crystal; case; functional; d_min(Al_molecule–Mo_surface) [Å]
bare Mo(110); triisobutylaluminium adsorbed, 1.54 nm² cell; r2SCAN+rVV10; 2.70